Simulation summary

With HISS, we obtain for C on Si's site next to interstitial H in beta-Si3N4 (space group P63/m) (net spin 1 μB at charge -2 and 0 μB at charge -3, in a metastable form at charge -3) (remark: it has rearranged away from the named sites; one charge is never the lowest (negative U); such values missed their lab check) a Franck–Condon relaxation energy in charge state -2 after a vertical transition from charge state -3 of 2.06 eV, a S (q = -2, from the q = -3 geometry) of 37, an effective phonon frequency ħΩ for charge state -2 in the -2/-3 configuration coordinate diagram of 53 meV, a Franck–Condon relaxation energy in charge state -3 after a vertical transition from charge state -2 of 1.99 eV, a S (q = -3, from the q = -2 geometry) of 24 and an effective phonon frequency ħΩ for charge state -3 in the -2/-3 configuration coordinate diagram of 79 meV. With HISS, we obtain for an As substitutional on N ($\mathrm{As_{N}}$) in wurtzite GaN (space group P6$_{3}$mc, No. 186) (net spin 1 μB at charge +1 and 0 μB at charge 0) (remark: such values missed their lab check) a Franck–Condon relaxation energy in charge state +1 after a vertical transition from charge state 0 of 0.50 eV, a S (q = +1, from the q = 0 geometry) of 11, an effective phonon frequency ħΩ for charge state +1 in the +1/0 configuration coordinate diagram of 36 meV, a Franck–Condon relaxation energy in charge state 0 after a vertical transition from charge state +1 of 0.59 eV, a S (q = 0, from the q = +1 geometry) of 12 and an effective phonon frequency ħΩ for charge state 0 in the +1/0 configuration coordinate diagram of 43 meV. With DD-r2SCAN, we obtain for a B interstitial ($\mathrm{B_{i}}$) in monoclinic HfO$_{2}$ (space group P2$_{1}$/c, No. 14) (net spin 0 μB at charge +1 and 1 μB at charge 0) (remark: one charge is never the lowest (negative U); such values missed their lab check) a Franck–Condon relaxation energy in charge state +1 after a vertical transition from charge state 0 of 1.55 eV, a S (q = +1, from the q = 0 geometry) of 37, an effective phonon frequency ħΩ for charge state +1 in the +1/0 configuration coordinate diagram of 38 meV and an effective phonon frequency ħΩ for charge state 0 in the +1/0 configuration coordinate diagram of 37 meV. With HSE06, we obtain for a vacancy of Si next to interstitial F in zinc-blende SiGe (space group F-43m) (an ordered alloy, net spin 2 μB at charge -1 and 1 μB at charge -2) (remark: the same atoms are lower as another defect; the spin is unsure; such values missed their lab check) a Franck–Condon relaxation energy in charge state -1 after a vertical transition from charge state -2 of 0.16 eV, a S (q = -1, from the q = -2 geometry) of 12, an effective phonon frequency ħΩ for charge state -1 in the -1/-2 configuration coordinate diagram of 14 meV, a Franck–Condon relaxation energy in charge state -2 after a vertical transition from charge state -1 of 0.15 eV, a S (q = -2, from the q = -1 geometry) of 11 and an effective phonon frequency ħΩ for charge state -2 in the -1/-2 configuration coordinate diagram of 13 meV. With DD-r2SCAN, we obtain for interstitial H in α-Al2O3 (space group R-3c) (net spin 0 μB at charge +1 and 1 μB at charge 0) (remark: one charge is never the lowest (negative U); from an extrapolated curve; such values missed their lab check) a Franck–Condon relaxation energy in charge state 0 after a vertical transition from charge state +1 of 4.61 eV. Calculations on an Ag interstitial ($\mathrm{Ag_{i}}$) in α-quartz SiO$_{2}$ (space group P3$_{2}$21, No. 154) (net spin 0 μB at charge +1 and 1 μB at charge 0) with HISS (remark: one charge is never the lowest (negative U); such values missed their lab check) yield a Franck–Condon relaxation energy in charge state +1 after a vertical transition from charge state 0 of 2.59 eV and a Franck–Condon relaxation energy in charge state 0 after a vertical transition from charge state +1 of 1.32 eV. With HSE06, we obtain for a Zr interstitial ($\mathrm{Zr_{i}}$) in diamond cubic Si (space group Fd$\bar{3}$m, No. 227) (net spin 3 μB at charge +1 and 2 μB at charge 0) (remark: the spin is unsure; such values missed their lab check) a Franck–Condon relaxation energy in charge state +1 after a vertical transition from charge state 0 of 0.06 eV, a S (q = +1, from the q = 0 geometry) of 2.2, an effective phonon frequency ħΩ for charge state +1 in the +1/0 configuration coordinate diagram of 28 meV, a Franck–Condon relaxation energy in charge state 0 after a vertical transition from charge state +1 of 0.06 eV, a S (q = 0, from the q = +1 geometry) of 2.0 and an effective phonon frequency ħΩ for charge state 0 in the +1/0 configuration coordinate diagram of 28 meV. With HSE06, we obtain for a F substitutional on C ($\mathrm{F_{C}}$) in 4H-SiC (on the quasi-cubic site of C, net spin 1 μB at charge 0 and 0 μB at charge -1, in a metastable form at charge -1) (remark: such values missed their lab check) a Franck–Condon relaxation energy in charge state 0 after a vertical transition from charge state -1 of 0.52 eV, a S (q = 0, from the q = -1 geometry) of 11, an effective phonon frequency ħΩ for charge state 0 in the 0/-1 configuration coordinate diagram of 41 meV, a Franck–Condon relaxation energy in charge state -1 after a vertical transition from charge state 0 of 0.35 eV, a S (q = -1, from the q = 0 geometry) of 6.4 and an effective phonon frequency ħΩ for charge state -1 in the 0/-1 configuration coordinate diagram of 47 meV.